Calculated properties

According to hybrid DFT (HSE06), hexagonal NaS₂Sc (space group P6₃/mmc, no. 194) has a calculated band gap of 2.69 eV. At the hybrid DFT (HSE06) level, tetragonal C₂Si₃ (space group I4̄m2, no. 119) shows a calculated band gap of 0.00 eV.